La3MgO (Pm-3m); r²SCAN+rVV10; formation energy per atom: -1.33 eV per atom
NiGaW2O8 (Pc); r²SCAN+U; formation energy per atom: -2.01 eV per atom
Nb2Pd8Pt (C2/m); r2SCAN meta-GGA; formation energy per atom: -0.40 eV per atom
Sr3Ga2P4 (C2/c); r²SCAN+U; formation energy per atom: -1.05 eV per atom